Computed values

## HCOOH/Si(100)-(2×1)-Cl (one Cl bonded to each dimer atom), intact molecule, surface coverage 0.85 nm^-2
r2SCAN+rVV10 results
remark: not checked against measurements; at best metastable, as a reacted form is lower in r2SCAN+rVV10
adsorption energy (negative if bound): -0.24 eV

## Hf(NEt2)4 adsorbed on amorphous Si3N4 with 4.3 NH2 and 4.3 NH per nm², intact molecule, surface coverage 0.43 nm^-2
r2SCAN+rVV10 results
remark: not checked against measurements; one small patch, and a learned potential made the glass; the surface is metastable, as it has a lower form
adsorption energy (negative if bound): -1.15 eV

## acetic acid adsorbed on fluorinated α-Al2O3(0001), with 15.3 bridging F per nm², intact molecule, surface coverage 0.73 nm^-2
RPA@PBEsol//r2SCAN+rVV10 results
remark: not checked against measurements
adsorption energy (negative if bound): -0.20 eV

## InCl3 adsorbed on hydroxylated m-HfO2(-111), 2.3 terminal + 2.3 bridging OH nm⁻², intact molecule, surface coverage 0.76 nm^-2
rev-vdW-DF2//r2SCAN+rVV10 results
remark: not checked against measurements; counts from the monomer, though the vapour can be largely dimers
adsorption energy (negative if bound): -2.30 eV

## acetic acid adsorbed on Ru(0001), with a full layer of H in fcc hollows, coverage 0.99 per nm², intact
rev-vdW-DF2 results
remark: not checked against measurements
adsorption energy (negative if bound): -0.30 eV

## N2H4/amorphous SiO2 adsorption system, dried surface with strained, exposed silicon and 1.4 free OH per nm², intact molecule, surface coverage 0.69 nm^-2
rev-vdW-DF2//r2SCAN+rVV10 results
remark: the same calculation in r2SCAN+rVV10 missed its lab check; one small patch, and a learned potential made the glass; the surface is metastable, as it has a lower form
adsorption energy (negative if bound): -1.68 eV

## TaCl5 on an otherwise clean Rh(111) surface, intact molecule, surface coverage 1.01 nm^-2
r2SCAN+rVV10 results
remark: this method missed its lab check
adsorption energy (negative if bound): -3.58 eV

## atomic N adsorbed on a free monolayer of MoS2, with one top S in 16 missing, coverage 0.72 per nm²
r2SCAN+rVV10 results
remark: not checked against measurements
adsorption energy (negative if bound): -5.89 eV
adsorption energy (against half a free N2 molecule): -1.10 eV

## H2O on clean monoclinic ZrO2(-111), intact molecule, surface coverage 0.75 nm^-2
ωB97M-V//r2SCAN+rVV10 results
remark: at best metastable, as a reacted form is lower in r2SCAN+rVV10
adsorption energy (negative if bound): -1.31 eV